Computed values

When a (10-13)-oriented surface of Au2YBaGe2 (space group P-6m2) is calculated with PBE, the surface energy γ is 0.70 J m-2.

When Gd3O4I (space group I-4m2) is calculated with BEEF-vdW (remark: the magnetic order is undecided), the magnetic moment per atom is 0.88 Bohr magnetons per atom.

When Ga3InSb4 on +0%-strained AlGa2InSb4 (cation first) is calculated with PBEsol, the magnitude of the barrier-layer strain εb is 0.185 %.

We ran HSE06 on CdBa2As2 (space group I4/mmm) and found that its calculated Eg (direct) is 1.04 eV.

We ran r²SCAN+rVV10 on CdClF (space group P4/nmm) and found that its D_calc is 5.62 g/cm^3 and its atomization energy per atom is 3.10 eV atom⁻¹.

We ran r²SCAN+rVV10 on BiPdLa (space group P-4m2) and found that its D_calc is 9.18 g/cm^3, its energy relative to competing phases is 47 meV atom⁻¹, its atomization energy per atom is 4.79 eV atom⁻¹ and its total density of states (TDOS) at EF is 0.13 per eV per atom.

We ran r2SCAN on Si: silicon with 1 As and 1 B added, and 1 Si removed, in charge state −1, structure 4d6c38 and found that its relative energy (starting structure = 0) is -1.00 eV.

When a (0001)-oriented surface of Sn2Cu2ScK (space group R-3m) is calculated with r2SCAN, the surface energy γ is 0.42 J m-2.